DFT results

Calculations on NiPtSi [P-62m, No. 189] with DFT (r2SCAN) (remark: doubtful: it includes the strain energy of another functional's geometry) yield an E_f of -0.57 eV atom⁻¹.

Calculations on T2-MgAl2C2 [P-3m1] with HSE06@PBE yield a calculated VBM–CBM gap of 2.50 eV.

Calculations on the (110) surface plane of TiGeSi [F222, No. 22] (8.5 Å slab) with DFT (PBE) yield an electronic DOS in a window of about ±0.2 eV centered on the Fermi energy of 0.572 states/eV per atom.

Calculations on a (001) thin film of CoSi (thickness ≈ 9 Å, Ni substituted for the outermost Co) with DFT (PBE) yield a work function of 4.55 eV.